formula, system, theory, remark, result
InGaZnO4 (amorphous), "O atom (bonded to 2 In and 1 Ga; 3.74 Å from the defect) at interstitial H (charge -1; as H on metal; nearest metals Ga at 1.6 Å, In at 2.1 Å, In at 2.7 Å, Zn at 3.3 Å and In at 3.4 Å)", r2SCAN meta-GGA, such values missed their lab check; a learned potential made the glass; usually not the lowest form at this charge, ¹⁷O QCC (C_Q) 5.64 MHz; EFG asymmetry parameter η 0.73
amorphous indium gallium zinc oxide with an atomic ratio of In:Ga:Zn = 2:1:1, "O atom (neighbours Ga at 1.87 Å (which has 5 O), In at 2.09 Å (4 O), In at 2.19 Å (5 O); 1.52 Å from the defect) at an O vacancy (charge +2; the missing O was bonded to 2 In, 1 Ga and 1 Zn; nearest metals In at 2.1 Å, Zn at 2.4 Å, Ga at 2.4 Å, In at 2.7 Å and In at 3.5 Å)", LAK on r²SCAN geometries, such values missed their lab check; a learned potential made the glass; the structure isn't a minimum in HSE06, ¹⁷O QCC (C_Q) 4.62 MHz; EFG asymmetry parameter η 0.55
a-InZnO (In:Zn = 1:1), "O atom (bonded to 4 In at 2.14 to 2.60 Å), defect-free, quenched sample 1", HSE06 on r²SCAN geometries, such values missed their lab check; a learned potential made the glass, ¹⁷O QCC (C_Q) -2.82 MHz
amorphous In-Zn oxide (In:Zn = 1:3), "O atom (bonded to 4 Zn; 2.38 Å from the defect) at interstitial H (charge +1; as a hydroxyl; nearest metals Zn at 2.2 Å, Zn at 2.3 Å, In at 2.7 Å, In at 2.8 Å and Zn at 2.9 Å)", HSE06 on r²SCAN geometries, such values missed their lab check; a learned potential made the glass, ¹⁷O QCC (C_Q) 2.10 MHz
a-InGaO (In:Ga = 1:2), "O atom (bonded to 2 In and 1 Ga; to 2 In and 2 Ga without the defect; 1.49 Å from the defect) at an O vacancy (charge +2; the missing O was bonded to 1 In and 2 Ga; nearest metals In at 1.9 Å, Ga at 2.0 Å, Ga at 2.1 Å, In at 3.3 Å and In at 3.4 Å)", r2SCAN meta-GGA, such values missed their lab check; a learned potential made the glass; includes a lasting rearrangement of the glass, ¹⁷O QCC (C_Q) 7.75 MHz; EFG asymmetry parameter η 0.11
amorphous indium gallium zinc oxide with an atomic ratio of In:Ga:Zn = 1:3:2, "O atom (bonded to 1 In and 2 Ga; 3.22 Å from the defect) at interstitial H (charge -1; as a hydroxyl; nearest metals Zn at 2.4 Å, Zn at 2.5 Å, Zn at 2.8 Å, In at 2.9 Å and Ga at 2.9 Å)", r2SCAN meta-GGA, "such values missed their lab check; a learned potential made the glass; metals trap two of the electrons, and in HSE06 such forms are almost never as stable as charge +1", ¹⁷O QCC (C_Q) 6.20 MHz; EFG asymmetry parameter η 0.49